Formula	Symmetry	Method	Computed E_g^dir [eV]
FeNaK3Cl6	No. 12	r2SCAN+U+rVV10	3.23